First-principles data

## gas-phase reaction TaCpCl4 → TaCl4 + Cp
PBE0-D3(BJ) results
remark: not checked against measurements
reaction entropy at 298 K and 1 bar: 208 J/(mol K)